crystal  system  theory  remark  result
clean W(110) surface  reaction HfCl4 → HfCl3* + Cl* at a full inhibitor layer of butylamine (bound by BuNH2 → C4H10N* + ½ H2; 6.1 per nm²), less one molecule per cell,, 1.48 nm² of surface per supercell  rev-vdW-DF2//r2SCAN+rVV10  not checked against measurements; from a constrained structure, not a true saddle; the inhibitors move aside, over an unknown barrier; the top may be a constrained point on the way into the layer  transition-state energy (relative to the separated reactants) 1.83 eV; shift of the transition-state energy by the inhibitor (inhibited less uninhibited surface, each at its best site) 4.45 eV
amorphous Si3N4 with 4.3 NH2 and 4.3 NH per nm²  reaction N-H* + HfCp(NMe2)3 → N-Hf(C5H5)(NMe2)2* + HNMe2 (HfCp(NMe2)3 = (cyclopentadienyl)tris(dimethylamido)hafnium) at a full inhibitor layer of butanal (bound by butanal → C4H8O*; 0.9 per nm²), 1.16 nm² cell  HSE06-D3(BJ)//r2SCAN+rVV10  not checked against measurements; its edge-sharing tetrahedra may be unusually reactive; one patch of a glass that a learned potential made; the slab has a lower form  transition-state energy (relative to the separated reactants) -0.49 eV; activation barrier (from the adsorbed state) 0.79 eV; shift of the transition-state energy by the inhibitor (inhibited less uninhibited surface, each at its best site) 0.11 eV; reaction energy (from the separated reactants to the adsorbed products) -1.12 eV; reaction energy (from the separated reactants to the separated products) -0.95 eV
amorphous SiO2 with 4.1 OH per nm²  reaction O-H* + AlMe2(OiPr) → O-AlMe(OiPr)* + CH4 (AlMe2(OiPr) = isopropoxodimethylaluminium), 1.45 nm² cell  HSE06-D3(BJ)//r2SCAN+rVV10  r2SCAN+rVV10 missed its lab check on barriers; one patch of a glass that a learned potential made; the slab has a lower form  transition-state energy (relative to the separated reactants) -1.12 eV
a-HfO2 (6.7 OH/nm²)  reaction O-H* + Hf(NMe2)4 → O-Hf(NMe2)3* + HNMe2 (Hf(NMe2)4 = tetrakis(dimethylamido)hafnium) at a full inhibitor layer of ethanethiol (bound by EtSH + OH* → C2H5S* + H2O; 3.3 per nm²), 1.19 nm² of surface per supercell  optB88-vdW//r2SCAN+rVV10  not checked against measurements; from a constrained structure, not a true saddle; one patch of a glass that a learned potential made  transition-state energy (relative to the separated reactants) 0.04 eV; activation barrier (from the adsorbed state) 1.06 eV; shift of the transition-state energy by the inhibitor (inhibited less uninhibited surface, each at its best site) 2.06 eV
Si32P4O74 supercell representing PSG with Si/P = 8  reaction Si-O + NH3 → Si-NH2 + H-O of one molecule with one Si-O bond, representative scissile bond of 1.62 Å, attacked Si center 4-fold coordinated by O, departing O 2-fold by Si with a bond angle of 131°  rev-vdW-DF2 on r2SCAN+rVV10 geometries  barely checked against measurements; the glass is a bond-switching model; probably about 0.2 eV too low, to judge by coupled cluster on molecules  transition-state energy (relative to the free gas and the empty glass) 1.55 eV; activation barrier (from the molecule's lowest state beside the bond) 1.68 eV
hydroxylated m-ZrO2(-111) with 4.5 × 10¹⁴ bridging OH/cm²  reaction O-H* + Ru(tmm)(CO)3 → O-Ru(CO)3(tmm·H)* (Ru(tmm)(CO)3 = tricarbonyl(trimethylenemethane)ruthenium) at a full inhibitor layer of aniline (bound by aniline + OH* → C6H6N* + H2O; 2.3 per nm²), 1.33 nm² of surface per supercell  rev-vdW-DF2//r2SCAN+rVV10  not checked against measurements; from a constrained structure, not a true saddle; the true top may be higher  transition-state energy (relative to the separated reactants) 1.08 eV; activation barrier (from the adsorbed state) 1.78 eV; shift of the transition-state energy by the inhibitor (inhibited less uninhibited surface, each at its best site) 0.69 eV
a-TiO2 (4.1 OH/nm²)  reaction MoCl5 → MoCl4* + Cl* at a full inhibitor layer of bis(dimethylamino)dimethylsilane (bound by SiMe2(NMe2)2 + H* → SiC4H12N* + C2H7N; 2.0 per nm²), less one molecule per cell,, 1.46 nm² of surface per supercell  rev-vdW-DF2//r2SCAN+rVV10  not checked against measurements; from a constrained structure, not a true saddle; one patch of a glass that a learned potential made  transition-state energy (relative to the separated reactants) -0.95 eV; activation barrier (from the adsorbed state) 0.32 eV; shift of the transition-state energy by the inhibitor (inhibited less uninhibited surface, each at its best site) 0.16 eV
amorphous SiO2 with one OH group per six Si atoms (Si36O75H6 model)  reaction Si-O + HF → Si-F + H-O of one molecule with one Si-O bond, representative scissile bond of 1.62 Å, attacked Si center 4-fold coordinated by O, departing O 2-fold by Si with a bond angle of 142°  r2SCAN on r2SCAN+rVV10 geometries  barely checked against measurements; the glass is a bond-switching model; probably about 0.2 eV too low, to judge by coupled cluster on molecules  transition-state energy (relative to the free gas and the empty glass) 0.93 eV; activation barrier (from the molecule's lowest state beside the bond) 1.41 eV
a-SiCN:H with 39 at.% H (modeled as Si36N22C28H54)  reaction Si-N + H2S → Si-SH + H-N of one molecule with one Si-N bond, single reaction site chosen for low E_product, 1.79 Å bond, first shell of attacked Si: 4 N, of leaving N: 3 Si, θ at N = 112° and 127° relative to the bond  r2SCAN+rVV10  barely checked against measurements; the glass is a bond-switching model; probably about 0.2 eV too low, to judge by coupled cluster on molecules  transition-state energy (relative to the free gas and the empty glass) 3.99 eV; activation barrier (from the molecule's lowest state beside the bond) 4.42 eV
amorphous organosilicate dielectric (SiCOH) averaging 0.33 methyl groups per silicon atom (simulated as Si30C10O55H30)  reaction Si-CH3 + NH3 → Si-NH2 + CH4 of one molecule with one Si-CH3 bond, for one representative 1.83 Å Si–C bond, attacked Si coordinated by 3 O and 1 C, leaving C by 3 H and 1 Si, at 110°, 111° and 111° to the breaking bond  PBE0-D3(BJ) on r2SCAN+rVV10 geometries  barely checked against measurements; the glass is a bond-switching model; probably about 0.2 eV too low, to judge by coupled cluster on molecules  transition-state energy (relative to the free gas and the empty glass) 2.15 eV; activation barrier (from the molecule's lowest state beside the bond) 2.54 eV
clean Ru(0001) surface  reaction Ru(EtCp)(dmpd) → C14H19Ru* + H* (by C-H scission; Ru(EtCp)(dmpd) = (2,4-dimethylpentadienyl)(ethylcyclopentadienyl)ruthenium) at a full inhibitor layer of 3-hexyne (bound by hexyne → C6H9* + ½ H2; 3.2 per nm²), 1.57 nm² of surface per supercell  r2SCAN+rVV10  not checked against measurements  transition-state energy (relative to the separated reactants) 1.52 eV; activation barrier (from the adsorbed state) 2.24 eV; shift of the transition-state energy by the inhibitor (inhibited less uninhibited surface, each at its best site) 3.17 eV
wurtzite CoO(0001) with 5.7 bridging OH per nm² (a model of cobalt's native oxide)  reaction [C4H9S]* + HfCl4 → Cl* + [C4H9S]HfCl3 at a full inhibitor layer of butanethiol (bound by BuSH + OH* → C4H9S* + H2O; 5.7 per nm²), 1.40 nm² cell  optB88-vdW//r2SCAN+rVV10  not checked against measurements; from a constrained structure, not a true saddle; this method nearly closes the oxide's gap  transition-state energy (relative to the separated reactants) 2.93 eV; activation barrier (from the adsorbed state) 3.36 eV
a-Ta2O5 (4.7 OH/nm²)  reaction [C4H9S]* + Ru(tmm)(CO)3 → [C4H9S]Ru(tmm)(CO)2* + CO (Ru(tmm)(CO)3 = tricarbonyl(trimethylenemethane)ruthenium) at a full inhibitor layer of butanethiol (bound by BuSH + OH* → C4H9S* + H2O; 3.1 per nm²), less one molecule per cell,, 1.27 nm² of surface per supercell  r2SCAN+rVV10  not checked against measurements; an unconfirmed saddle; one patch of a glass that a learned potential made; the slab has a lower form  transition-state energy (relative to the separated reactants) 1.08 eV; activation barrier (from the adsorbed state) 2.06 eV
a-SiCN:H with 21 at.% H (modeled as Si46N32C26H28)  reaction Si-C + NH3 → Si-NH2 + H-C of one molecule with one Si-C bond, lowest value found among bonds of this type  rev-vdW-DF2 on r2SCAN+rVV10 geometries  barely checked against measurements; the glass is a bond-switching model; this glass's gap and easiest reactions may be those of defects; probably about 0.2 eV too low, to judge by coupled cluster on molecules  transition-state energy (relative to the free gas and the empty glass) 0.42 eV
low-k organosilicate glass (SiCOH) with a 2:3 CH3:Si ratio (Si27C18O45H54 supercell)  reaction Si-O + NH3 → Si-NH2 + H-O of one molecule with one Si-O bond, one bond selected for low ETS, r = 1.63 Å, CN(attacked Si) = 4 O, CN(leaving O) = 2 Si, θ(Si–O–Si) = 126°  PBE0-D3(BJ) on r2SCAN+rVV10 geometries  barely checked against measurements; the glass is a bond-switching model; probably about 0.2 eV too low, to judge by coupled cluster on molecules  transition-state energy (relative to the free gas and the empty glass) 0.98 eV; activation barrier (from the molecule's lowest state beside the bond) 1.36 eV
bare TiN(100)  reaction [C2H6N]* + Ru(EtCp)2 → EtCp* + [C2H6N]Ru(EtCp) (Ru(EtCp)2 = bis(ethylcyclopentadienyl)ruthenium) at a full inhibitor layer of bis(dimethylamino)dimethylsilane (bound by SiMe2(NMe2)2 → SiC4H12N* + C2H6N*; 1.1 per nm²), 1.78 nm² cell  rev-vdW-DF2//r2SCAN+rVV10  not checked against measurements; from a constrained structure, not a true saddle  transition-state energy (relative to the separated reactants) 3.57 eV; activation barrier (from the adsorbed state) 4.22 eV